Crystal & Symmetry & experiment & Method & Result \\
\hline
IrPdPt2 & P4/mmm, No. 123 & - & DFT (r2SCAN) & bare intraband plasma frequency ħω_p 6.79 eV; lowest principal unscreened plasma frequency 6.19 eV; plasmonic quality factor −ε_1/ε_2 at 633 nm 0.98; percentage of solar radiation absorbed by an opaque slab 20 %; visible transmittance T_vis at a film thickness of 10 nm 14 %; width of the energy range where the principal components of Re ε differ in sign 0.00 eV \\
PrZn5 & P6/mmm, No. 191 & - & DFT (r2SCAN) & bare intraband plasma frequency ħω_p 4.47 eV; lowest principal unscreened plasma frequency 4.17 eV; lowest plasmon energy 12.70 eV; percentage of solar radiation absorbed by an opaque slab 41 %; visible transmittance T_vis at a film thickness of 10 nm 17 %; width of the energy range where the principal components of Re ε differ in sign 0.00 eV \\
PdPt2Ag & P4/mmm, No. 123 & - & DFT (r2SCAN) & bare intraband plasma frequency ħω_p 6.64 eV; lowest principal unscreened plasma frequency 6.11 eV; plasmonic quality factor −ε_1/ε_2 at 633 nm 0.91; percentage of solar radiation absorbed by an opaque slab 24 %; visible transmittance T_vis at a film thickness of 10 nm 22 %; width of the energy range where the principal components of Re ε differ in sign 0.00 eV \\
Mg4PtAg2 & R-3m, No. 166 & - & DFT (r2SCAN) & bare intraband plasma frequency ħω_p 5.75 eV; lowest principal unscreened plasma frequency 4.87 eV; lowest plasmon energy 8.44 eV; plasmonic quality factor −ε_1/ε_2 at 633 nm 0.89; percentage of solar radiation absorbed by an opaque slab 28 %; visible transmittance T_vis at a film thickness of 10 nm 27 % \\
CaIr2Zn9 & I4_1/amd, No. 141 & - & DFT (r2SCAN) & bare intraband plasma frequency ħω_p 3.71 eV; lowest principal unscreened plasma frequency 3.58 eV; lowest plasmon energy 13.09 eV; plasmonic quality factor −ε_1/ε_2 at 633 nm 0.47; percentage of solar radiation absorbed by an opaque slab 33 %; visible transmittance T_vis at a film thickness of 10 nm 24 % \\
Zr4ZnGa & P4/mcc, No. 124 & - & DFT (r2SCAN) & bare intraband plasma frequency ħω_p 3.23 eV; lowest principal unscreened plasma frequency 2.69 eV; lowest plasmon energy 16.24 eV; percentage of solar radiation absorbed by an opaque slab 40 %; visible transmittance T_vis at a film thickness of 10 nm 22 %; width of the energy range where the principal components of Re ε differ in sign 0.00 eV \\
Y7Rh2Te2 & Imm2 & - & DFT (r2SCAN) & bare intraband plasma frequency ħω_p 1.30 eV; lowest principal unscreened plasma frequency 0.83 eV; lowest plasmon energy 13.96 eV; plasmonic quality factor −ε_1/ε_2 at 633 nm 0.02; percentage of solar radiation absorbed by an opaque slab 51 %; visible transmittance T_vis at a film thickness of 10 nm 42 % \\
CaAg5Sn2 & Immm, No. 71 & - & DFT (r2SCAN) & bare intraband plasma frequency ħω_p 5.28 eV; lowest principal unscreened plasma frequency 5.10 eV; lowest plasmon energy 9.37 eV; plasmonic quality factor −ε_1/ε_2 at 633 nm 0.57; percentage of solar radiation absorbed by an opaque slab 35 %; visible transmittance T_vis at a film thickness of 10 nm 35 % \\
Y2Rh3Ir2B4 & Fmmm, No. 69 & - & DFT (r2SCAN) & bare intraband plasma frequency ħω_p 3.11 eV; lowest principal unscreened plasma frequency 2.49 eV; lowest plasmon energy 14.23 eV; percentage of solar radiation absorbed by an opaque slab 48 %; visible transmittance T_vis at a film thickness of 10 nm 25 %; width of the energy range where the principal components of Re ε differ in sign 0.00 eV \\
Ba5SrIn3 & P6_3/mcm, No. 193 & - & DFT (r2SCAN) & bare intraband plasma frequency ħω_p 2.30 eV; lowest principal unscreened plasma frequency 2.04 eV; lowest plasmon energy 8.42 eV; plasmonic quality factor −ε_1/ε_2 at 633 nm 0.27; percentage of solar radiation absorbed by an opaque slab 50 %; visible transmittance T_vis at a film thickness of 10 nm 42 % \\
NbV2S & Cmcm & - & DFT (r2SCAN) & bare intraband plasma frequency ħω_p 3.97 eV; lowest principal unscreened plasma frequency 3.67 eV; lowest plasmon energy 23.01 eV; percentage of solar radiation absorbed by an opaque slab 38 %; visible transmittance T_vis at a film thickness of 10 nm 18 %; width of the energy range where the principal components of Re ε differ in sign 0.00 eV \\
La3Cu4As4O2 & I4/mmm & - & DFT (r2SCAN) & bare intraband plasma frequency ħω_p 2.53 eV; lowest principal unscreened plasma frequency 0.55 eV; lowest plasmon energy 1.12 eV; width of the transparent window on the high-energy side of the plasmon 0.00 eV; percentage of solar radiation absorbed by an opaque slab 57 %; visible transmittance T_vis at a film thickness of 10 nm 25 % \\
CaZrB4 & P6/mmm, No. 191 & - & DFT (r2SCAN) & bare intraband plasma frequency ħω_p 4.31 eV; lowest principal unscreened plasma frequency 3.70 eV; lowest plasmon energy 18.70 eV; interband absorption edge 0.31 eV; percentage of solar radiation absorbed by an opaque slab 56 %; visible transmittance T_vis at a film thickness of 10 nm 36 % \\
HfTiCr4 & F-43m, No. 216 & - & DFT (r2SCAN) & bare intraband plasma frequency ħω_p 4.08 eV; lowest plasmon energy 10.16 eV; plasmonic quality factor −ε_1/ε_2 at 633 nm 0.20; percentage of solar radiation absorbed by an opaque slab 36 %; visible transmittance T_vis at a film thickness of 10 nm 11 %; average interband ε₂ between 800 and 2500 nm 44 \\
ZrAuGe2 & P4/nmm & - & DFT (r2SCAN) & bare intraband plasma frequency ħω_p 4.46 eV; lowest principal unscreened plasma frequency 3.90 eV; lowest plasmon energy 16.16 eV; plasmonic quality factor −ε_1/ε_2 at 633 nm 0.10; percentage of solar radiation absorbed by an opaque slab 38 %; visible transmittance T_vis at a film thickness of 10 nm 18 % \\
NbCo4Ir & F-43m, No. 216 & - & DFT (r2SCAN) & bare intraband plasma frequency ħω_p 2.95 eV; lowest plasmon energy 10.44 eV; plasmonic quality factor −ε_1/ε_2 at 633 nm 0.01; percentage of solar radiation absorbed by an opaque slab 37 %; visible transmittance T_vis at a film thickness of 10 nm 16 %; average interband ε₂ between 800 and 2500 nm 64 \\
Ba3Pd7Al2 & R-3m & - & DFT (r2SCAN) & bare intraband plasma frequency ħω_p 3.20 eV; lowest principal unscreened plasma frequency 2.67 eV; lowest plasmon energy 16.80 eV; plasmonic quality factor −ε_1/ε_2 at 633 nm 0.02; percentage of solar radiation absorbed by an opaque slab 46 %; visible transmittance T_vis at a film thickness of 10 nm 30 % \\
LaRh6GeAs3 & P-6m2 & - & DFT (r2SCAN) & bare intraband plasma frequency ħω_p 3.10 eV; lowest plasmon energy 17.99 eV; percentage of solar radiation absorbed by an opaque slab 47 %; visible transmittance T_vis at a film thickness of 10 nm 18 %; width of the energy range where the principal components of Re ε differ in sign 0.00 eV; average interband ε₂ between 800 and 2500 nm 25 \\
Ca6Si2ON & Fm-3m, No. 225 & - & DFT (r2SCAN) & bare intraband plasma frequency ħω_p 2.74 eV; lowest plasmon energy 10.98 eV; percentage of solar radiation absorbed by an opaque slab 71 %; visible transmittance T_vis at a film thickness of 10 nm 62 %; average interband ε₂ between 800 and 2500 nm 2.4 \\
Mg5TaPt6 & Cmmm & - & DFT (r2SCAN) & bare intraband plasma frequency ħω_p 5.23 eV; lowest principal unscreened plasma frequency 3.29 eV; lowest plasmon energy 15.96 eV; plasmonic quality factor −ε_1/ε_2 at 633 nm 0.23; percentage of solar radiation absorbed by an opaque slab 36 %; visible transmittance T_vis at a film thickness of 10 nm 21 % \\
MnFe2SnN & P4/mmm, No. 123 & - & DFT (r2SCAN) & bare intraband plasma frequency ħω_p 3.76 eV; lowest principal unscreened plasma frequency 3.45 eV; lowest plasmon energy 15.34 eV; percentage of solar radiation absorbed by an opaque slab 46 %; visible transmittance T_vis at a film thickness of 10 nm 23 %; width of the energy range where the principal components of Re ε differ in sign 0.00 eV \\
Hf2Pt2Sn & P4/mbm & - & DFT (r2SCAN) & bare intraband plasma frequency ħω_p 4.48 eV; lowest principal unscreened plasma frequency 3.35 eV; lowest plasmon energy 16.07 eV; percentage of solar radiation absorbed by an opaque slab 41 %; visible transmittance T_vis at a film thickness of 10 nm 19 %; width of the energy range where the principal components of Re ε differ in sign 0.00 eV \\
TiTa2Nb & F-43m & - & DFT (r2SCAN) & bare intraband plasma frequency ħω_p 7.10 eV; lowest plasmon energy 13.84 eV; plasmonic quality factor −ε_1/ε_2 at 633 nm 0.21; percentage of solar radiation absorbed by an opaque slab 35 %; visible transmittance T_vis at a film thickness of 10 nm 34 %; average interband ε₂ between 800 and 2500 nm 27 \\
Mg2Rh9Zn & P4/mmm, No. 123 & - & DFT (r2SCAN) & bare intraband plasma frequency ħω_p 5.26 eV; lowest principal unscreened plasma frequency 5.05 eV; lowest plasmon energy 20.23 eV; plasmonic quality factor −ε_1/ε_2 at 633 nm 1.1; percentage of solar radiation absorbed by an opaque slab 23 %; visible transmittance T_vis at a film thickness of 10 nm 17 % \\
Sn3Te & P4/mmm, No. 123 & - & r2SCAN+rVV10 & bare intraband plasma frequency ħω_p 6.58 eV; lowest principal unscreened plasma frequency 6.40 eV; lowest plasmon energy 14.58 eV; plasmonic quality factor −ε_1/ε_2 at 633 nm 0.74; percentage of solar radiation absorbed by an opaque slab 24 %; visible transmittance T_vis at a film thickness of 10 nm 12 % \\
YPd8Ga4 & I4/mmm, No. 139 & - & DFT (r2SCAN) & bare intraband plasma frequency ħω_p 4.67 eV; plasmonic quality factor −ε_1/ε_2 at 633 nm 0.34; percentage of solar radiation absorbed by an opaque slab 35 %; visible transmittance T_vis at a film thickness of 10 nm 27 %; width of the energy range where the principal components of Re ε differ in sign 0.00 eV; average interband ε₂ between 800 and 2500 nm 41 \\
Mg3TiPd12 & P4/mmm, No. 123 & - & DFT (r2SCAN) & bare intraband plasma frequency ħω_p 4.15 eV; lowest principal unscreened plasma frequency 3.39 eV; plasmonic quality factor −ε_1/ε_2 at 633 nm 0.31; percentage of solar radiation absorbed by an opaque slab 35 %; visible transmittance T_vis at a film thickness of 10 nm 21 %; width of the energy range where the principal components of Re ε differ in sign 0.00 eV \\
Y6CO2N2 & C2/m & - & DFT (r2SCAN) & bare intraband plasma frequency ħω_p 3.33 eV; lowest principal unscreened plasma frequency 2.91 eV; lowest plasmon energy 13.57 eV; percentage of solar radiation absorbed by an opaque slab 59 %; visible transmittance T_vis at a film thickness of 10 nm 59 %; width of the energy range where the principal components of Re ε differ in sign 0.00 eV \\
GdRu2Ge2 & I4/mmm, No. 139 & - & DFT (r2SCAN) & bare intraband plasma frequency ħω_p 4.35 eV; lowest principal unscreened plasma frequency 3.71 eV; lowest plasmon energy 15.41 eV; percentage of solar radiation absorbed by an opaque slab 50 %; visible transmittance T_vis at a film thickness of 10 nm 29 %; width of the energy range where the principal components of Re ε differ in sign 0.00 eV \\
tantalum disilicide & I4/mmm, No. 139 & TaSi2 (P6222): plasma energy 2.6 eV (optical) & DFT (r2SCAN) & bare intraband plasma frequency ħω_p 5.85 eV; lowest principal unscreened plasma frequency 5.04 eV; lowest plasmon energy 20.82 eV; percentage of solar radiation absorbed by an opaque slab 47 %; visible transmittance T_vis at a film thickness of 10 nm 23 %; width of the energy range where the principal components of Re ε differ in sign 0.00 eV \\
ZrIr2 & I4_1/amd, No. 141 & - & DFT (r2SCAN) & bare intraband plasma frequency ħω_p 4.87 eV; lowest principal unscreened plasma frequency 2.82 eV; lowest plasmon energy 13.91 eV; percentage of solar radiation absorbed by an opaque slab 42 %; visible transmittance T_vis at a film thickness of 10 nm 16 %; width of the energy range where the principal components of Re ε differ in sign 0.00 eV \\
Sc2MoRu3 & Cmmm, No. 65 & - & DFT (r2SCAN) & bare intraband plasma frequency ħω_p 4.40 eV; lowest principal unscreened plasma frequency 3.27 eV; lowest plasmon energy 10.86 eV; percentage of solar radiation absorbed by an opaque slab 40 %; visible transmittance T_vis at a film thickness of 10 nm 12 %; width of the energy range where the principal components of Re ε differ in sign 0.00 eV \\